Computed values

[RPBE//rev-vdW-DF2] formation of CH2* and adsorbed atomic carbon from CH2C* on silicon-terminated PtSi(011) in the b < a < c cell setting (remark: the surface itself rearranges): barrier height from the adsorbed reactant to the transition state = 2.54 eV
[RPBE//rev-vdW-DF2] reaction Mo(C6H6)* → Mo* + C6H6* on Mo(110) precovered with 4.5 CN per nm², lateral cell area: 1.12 nm² (remark: the layer rearranges into a higher form than its reference, and a lower one may exist; only an estimate, as no saddle converged): barrier height from the adsorbed reactant to the transition state = 2.84 eV, reverse reaction barrier with respect to separately adsorbed products = 1.69 eV
[optB88-vdW//rev-vdW-DF2] reaction SiCH3* → CH3* + Si* on Si-terminated C54-TiSi2(111) (remark: the same calculation in rev-vdW-DF2 missed its lab check; the surface itself rearranges): barrier height from the adsorbed reactant to the transition state = 1.32 eV
[RPBE//rev-vdW-DF2] elementary step AlH3* + * → AlH2* + H* on Rh(111): barrier height from the adsorbed reactant to the transition state = 0.05 eV, apparent activation barrier, referenced to the gas-phase reactant = -3.05 eV
[rev-vdW-DF2] elementary step BHCl2* + * → BCl2* + H* on Co(0001) (remark: this method missed its lab check): barrier height from the adsorbed reactant to the transition state = 0.27 eV, apparent activation barrier, referenced to the gas-phase reactant = -1.39 eV
[rev-vdW-DF2] dissociation of adsorbed N2 into 2 N adatoms on Si-terminated tetragonal MoSi2(112) at an initial N coverage of 9.7 nm⁻², lateral cell area: 1.24 nm² (remark: this method missed its lab check on clean surfaces' barriers; the surface itself rearranges; the layer has a lower arrangement that the search missed; may include a further rebuilding of the surface): barrier height from the adsorbed reactant to the transition state = 0.84 eV
[RPBE//rev-vdW-DF2] splitting of surface-bound Ir(CF3C(O)CC(CF3)O)(CO)2 into surface-bound Ir(CO)2 and CF3C(O)CC(CF3)O on iridium(211) (remark: the top lies below the separated reactants or products): barrier height from the adsorbed reactant to the transition state = -0.10 eV
[rev-vdW-DF2] surface reaction CNH_ads → CN_ads + H_ads on CoSi(100), Co/Si termination (remark: this method missed its lab check): barrier height from the adsorbed reactant to the transition state = 1.09 eV
[RPBE//rev-vdW-DF2] elementary step HCHO* + * → HCO* + H* on Ru(10-15): barrier height from the adsorbed reactant to the transition state = 0.26 eV, apparent activation barrier, referenced to the gas-phase reactant = -0.94 eV
[rev-vdW-DF2] fragmentation of surface-bound Co(cyclo[C(CHCH3)CHCHCHCH]) into Co and cyclo[C(CHCH3)CHCHCHCH] adsorbates on the (110) face of CoAl (Al/Co-terminated) (remark: this method missed its lab check; the program warned about an electronic state; the barrier may be far too high, as the path may not begin at the reactant's lowest pose): barrier height from the adsorbed reactant to the transition state = 0.93 eV
[optB88-vdW//rev-vdW-DF2] the reaction cyclo[C(CH2CH3)(SiCl2)CHCHCHCH]* → cyclo[C(CH2CH3)(SiCl)CHCHCHCH]* + Cl* on Si-terminated IrSi(011) (axes b < a < c) (remark: the same calculation in rev-vdW-DF2 missed its lab check): barrier height from the adsorbed reactant to the transition state = 0.45 eV
[optB88-vdW//rev-vdW-DF2] elementary step AlH2Br* + * → AlHBr* + H* on W(110) (remark: the same calculation in rev-vdW-DF2 missed its lab check): barrier height from the adsorbed reactant to the transition state = 0.03 eV, apparent activation barrier, referenced to the gas-phase reactant = -3.26 eV
[r²SCAN+rVV10//rev-vdW-DF2] reaction Mo((CH3)3CNH)((CH3)3CN)(NH)* → Mo((CH3)3CNH2)((CH3)3CN)N* on Mo/N-terminated β-Mo2N(001) (remark: the same calculation in rev-vdW-DF2 missed its lab check): barrier height from the adsorbed reactant to the transition state = 2.08 eV
[RPBE//rev-vdW-DF2] elementary step BH2Cl* + * → BHCl* + H* on Cu(111): barrier height from the adsorbed reactant to the transition state = 0.46 eV, apparent activation barrier, referenced to the gas-phase reactant = 0.21 eV
[r²SCAN+rVV10//rev-vdW-DF2] reaction Ta(N(CH3)2)3(NH2)* → Ta(N(CH3)2)2(NH2)* + N(CH3)2* on N-terminated ε-TaN(10-11) (remark: the same calculation in rev-vdW-DF2 missed its lab check): barrier height from the adsorbed reactant to the transition state = 0.70 eV
[RPBE//rev-vdW-DF2] elementary step CH2CH* + * → CH2C* + H* on Ni(111): barrier height from the adsorbed reactant to the transition state = 0.34 eV
[r²SCAN+rVV10//rev-vdW-DF2] copper–ligand bond scission Cu(P(CH3)3)* → Cu* + P(CH3)3* on Al-terminated θ-CuAl2(001) (remark: the same calculation in rev-vdW-DF2 missed its lab check): barrier height from the adsorbed reactant to the transition state = 0.94 eV
[RPBE//rev-vdW-DF2] surface reaction CHOH_ads → HCO_ads + H_ads on CoSi2(110), Co/Si termination: barrier height from the adsorbed reactant to the transition state = 0.78 eV
[RPBE//rev-vdW-DF2] CHCHC* → C2H2* + C* on Ni/Si-terminated NiSi(111) (remark: the surface itself rearranges; a much lower path may exist): barrier height from the adsorbed reactant to the transition state = 1.80 eV
[optB88-vdW//rev-vdW-DF2] PF3_ad → PF2_ad + F_ad on RhSi(011) (MnP-type, Si-terminated, axes b < a < c) (remark: the same calculation in rev-vdW-DF2 missed its lab check): barrier height from the adsorbed reactant to the transition state = 0.49 eV, apparent activation barrier, referenced to the gas-phase reactant = -0.69 eV
[rev-vdW-DF2] splitting of surface-bound Al(CH3CH(CH2)CH3)I into adsorbed Al(CH3CH(CH2)CH3) and one iodine adatom on an Al3Ti(110) slab terminated by aluminum (remark: this method missed its lab check; the top lies below the separated reactants or products): barrier height from the adsorbed reactant to the transition state = 0.10 eV
[optB88-vdW//rev-vdW-DF2] the reaction Ta(N(CH3)2)2* → Ta(CH3NCH2)(N(CH3)2)* + H* on Al-terminated Al3Ta(110) (remark: the same calculation in rev-vdW-DF2 missed its lab check; the barrier may be too low, as DFT didn't follow the whole path): barrier height from the adsorbed reactant to the transition state = 0.36 eV
[rev-vdW-DF2] CH2N(ads) → CH2(ads) + N(ads) on Al-terminated γ-TiAl(110) (remark: this method missed its lab check): barrier height from the adsorbed reactant to the transition state = 1.23 eV
[RPBE//rev-vdW-DF2] the reaction SiH2N(CH3)2* → N(CH3)2* + SiH2* on Si-terminated TaSi2(10-12) (remark: the barrier may be too low, as DFT didn't follow the whole path): barrier height from the adsorbed reactant to the transition state = 0.63 eV
[RPBE//rev-vdW-DF2] the reaction WOF* → WO* + F* on Si-terminated tetragonal WSi2(112): barrier height from the adsorbed reactant to the transition state = 0.95 eV
[optB88-vdW//rev-vdW-DF2] reaction Ti(N(CH3)2)2(NH2)Cl2* → Ti(N(CH3)2)2(HCl)(NH)Cl* on N/Ti-terminated TiN(100) (remark: the same calculation in rev-vdW-DF2 missed its lab check; only an estimate, as no saddle converged): barrier height from the adsorbed reactant to the transition state = 1.52 eV